Calculated properties

rhombohedral Sb2Se3 was studied in PBE+D3, where its formation enthalpy equals -0.3 eV per atom. In experiments on Sb2Se3 (phase not stated), the formation enthalpy is -133 kJ/mol (298.15 K, derived from enthalpy of mixing at 935 K, liquid mixing calorimetry).